[phonons alone in r2SCAN, at 300 K] Zr2CS MAX phase (space group P63/mmc), spin-orbit: if heavy: ρ_ph(300 K) from r2SCAN with any SOC correction = 16.06 micro-ohm cm, r2SCAN electron mean free path at 300 K, including any spin-orbit correction = 19.7 nm
[r2SCAN+U] SrMn₂O₃ (space group P3̄m1): G = 51 GPa, Young's modulus E = 136 GPa